First-principles data

formula	symmetry	case	theory	remark	result
GaN	P6_3mc	ordered alloy with Al substituting for 1 of 4 Ga atoms, wurtzite, charge-neutral Ga3AlN4 cell, space group P3m1, Al occupying entire (0001) planes, (10-10)[-12-10] shear with all other stress components relaxed	r2SCAN	-	stored elastic energy under 21% shear deformation 162.9 meV/atom; stored elastic energy under 24.5% shear deformation 212.4 meV/atom; stored elastic energy under 28% shear deformation 263.6 meV/atom; stored elastic energy under 29.8% shear deformation 288.9 meV/atom; stored elastic energy under 31.5% shear deformation 313.8 meV/atom
AlN	P63mc	ordered alloy with Be on 1 of 8 Al sites, wurtzite structure, neutral Al7BeN8 cell of symmetry P3m1, in tension along [0001], other stresses relaxed	r2SCAN	-	energy relative to the unstrained structure at 1% tensile strain 0.6 meV/atom; energy relative to the unstrained structure at 2.5% tensile strain 3.9 meV/atom; energy relative to the unstrained structure at 5% tensile strain 17.5 meV/atom; energy relative to the unstrained structure at 7.5% tensile strain 43.9 meV/atom; energy relative to the unstrained structure at 8.8% tensile strain 62.0 meV/atom; energy relative to the unstrained structure at 10% tensile strain 83.0 meV/atom
CoSi2	Fm-3m	fluorite-type structure, in uniaxial strain normal to (110), lateral lattice held	r2SCAN	past the first instability in r2SCAN	energy relative to the unstrained structure at 15% tensile strain 217.3 meV/atom; energy relative to the unstrained structure at 18% tensile strain 290.4 meV/atom; energy relative to the unstrained structure at 21% tensile strain 366.3 meV/atom; energy relative to the unstrained structure at 24% tensile strain 443.3 meV/atom; energy relative to the unstrained structure at 27% tensile strain 520.0 meV/atom; energy relative to the unstrained structure at 30% tensile strain 595.4 meV/atom
GaAs	F-43m	ordered alloy with Al on 1 of 4 Ga sites, neutral Ga3AlAs4 cell of symmetry P-43m, in shear on (111) along [11-2], other stresses relaxed	r2SCAN	-	stored elastic energy under 1.4% shear deformation 0.5 meV/atom; stored elastic energy under 3.5% shear deformation 3.2 meV/atom; stored elastic energy under 7% shear deformation 12.4 meV/atom; stored elastic energy under 10.5% shear deformation 27.0 meV/atom; stored elastic energy under 14% shear deformation 46.3 meV/atom; stored elastic energy under 17.5% shear deformation 69.5 meV/atom
W	Im-3m	fully relaxed (123)[11-1] shear deformation	r2SCAN	-	stored elastic energy under 1.4% shear deformation 1.7 meV/atom; stored elastic energy under 3.5% shear deformation 10.4 meV/atom; stored elastic energy under 7% shear deformation 40.5 meV/atom; stored elastic energy under 10.5% shear deformation 87.7 meV/atom; stored elastic energy under 14% shear deformation 147.3 meV/atom; stored elastic energy under 17.5% shear deformation 214.4 meV/atom
TaLiO3	R3c	LiNbO3 prototype, fully relaxed shear in the (0001)[-1100] slip system	r2SCAN	-	stored elastic energy under 1.4% shear deformation 0.6 meV/atom; stored elastic energy under 3.5% shear deformation 4.1 meV/atom; stored elastic energy under 7% shear deformation 16.4 meV/atom; stored elastic energy under 10.5% shear deformation 36.6 meV/atom; stored elastic energy under 14% shear deformation 63.1 meV/atom
HfO2	P2_1/c	baddeleyite lattice, a < b < c, β = 100°, stretched along [101], other σij = 0	r2SCAN	-	energy relative to the unstrained structure at 1% tensile strain 0.9 meV/atom; energy relative to the unstrained structure at 2.5% tensile strain 5.4 meV/atom; energy relative to the unstrained structure at 3.8% tensile strain 11.5 meV/atom; energy relative to the unstrained structure at 4.4% tensile strain 15.1 meV/atom; energy relative to the unstrained structure at 5% tensile strain 19.1 meV/atom; energy relative to the unstrained structure at 5.6% tensile strain 22.9 meV/atom
Ru	P6_3/mmc	uniaxial deformation normal to the (10-10) planes, Poisson effect suppressed	r2SCAN	past the first instability in r2SCAN	energy relative to the unstrained structure at 15% tensile strain 379.4 meV/atom; energy relative to the unstrained structure at 18% tensile strain 501.8 meV/atom; energy relative to the unstrained structure at 19.4% tensile strain 561.6 meV/atom; energy relative to the unstrained structure at 21% tensile strain 626.4 meV/atom; energy relative to the unstrained structure at 24% tensile strain 749.0 meV/atom
C	Fd-3m	fully relaxed (001)[100] shear deformation	r2SCAN	-	stored elastic energy under 21% shear deformation 424.9 meV/atom; stored elastic energy under 24.5% shear deformation 563.1 meV/atom; stored elastic energy under 28% shear deformation 712.7 meV/atom
InP	F-43m	in compression along [111], other stresses relaxed	r2SCAN	-	strain energy at 12% compressive strain 130.7 meV/atom; strain energy at 14% compressive strain 177.0 meV/atom; strain energy at 16% compressive strain 229.4 meV/atom; strain energy at 18% compressive strain 287.3 meV/atom; strain energy at 20% compressive strain 350.3 meV/atom; strain energy at 22% compressive strain 417.2 meV/atom
Au	Fm-3m	tensile axis ∥ [111], all other σij = 0	r2SCAN	past the first instability in r2SCAN	energy relative to the unstrained structure at 7.5% tensile strain 20.6 meV/atom; energy relative to the unstrained structure at 10% tensile strain 35.3 meV/atom; energy relative to the unstrained structure at 12.5% tensile strain 52.2 meV/atom; energy relative to the unstrained structure at 15% tensile strain 70.6 meV/atom; energy relative to the unstrained structure at 16.7% tensile strain 83.7 meV/atom; energy relative to the unstrained structure at 17.5% tensile strain 89.6 meV/atom
TiN	Fm-3m	fully relaxed (111)[-1-12] shear deformation	r2SCAN	past the first instability in r2SCAN	stored elastic energy under 17.5% shear deformation 168.6 meV/atom; stored elastic energy under 21% shear deformation 229.3 meV/atom; stored elastic energy under 24.5% shear deformation 291.4 meV/atom; stored elastic energy under 28% shear deformation 352.5 meV/atom
Si	Fd-3m	tensile axis ∥ [210], all other σij = 0	r2SCAN	-	energy relative to the unstrained structure at 15% tensile strain 189.7 meV/atom; energy relative to the unstrained structure at 17.5% tensile strain 247.7 meV/atom; energy relative to the unstrained structure at 20% tensile strain 308.5 meV/atom; energy relative to the unstrained structure at 22.5% tensile strain 369.6 meV/atom; energy relative to the unstrained structure at 25% tensile strain 429.6 meV/atom
Mo	Im-3m	in hydrostatic tension	r2SCAN	past the first instability in r2SCAN	elastic strain energy per atom at an average linear strain of 18% 2238.7 meV/atom; elastic strain energy per atom at an average linear strain of 20% 2607.8 meV/atom
TaN	P-6m2	WC prototype, [10-10] compression, all other stresses zero	r2SCAN	-	strain energy at 0.8% compressive strain 1.3 meV/atom; strain energy at 2% compressive strain 8.4 meV/atom; strain energy at 4% compressive strain 35.0 meV/atom; strain energy at 6% compressive strain 82.1 meV/atom; strain energy at 8% compressive strain 150.6 meV/atom; strain energy at 10% compressive strain 241.7 meV/atom
Nb	Im-3m	fully relaxed (123)[11-1] shear deformation	r2SCAN	the structure may change to another form before the highest stress	stored elastic energy under 17.5% shear deformation 54.6 meV/atom; stored elastic energy under 21% shear deformation 83.5 meV/atom; stored elastic energy under 24.5% shear deformation 117.9 meV/atom; stored elastic energy under 26.2% shear deformation 136.7 meV/atom